CHCHCHCC/Cu(111) by rev-vdW-DF2 => shortest bond from adsorbate C to surface Cu 1.98 Å, longest C-C bond length within the adsorbate 1.42 Å, longest C-H bond length within the adsorbate 1.12 Å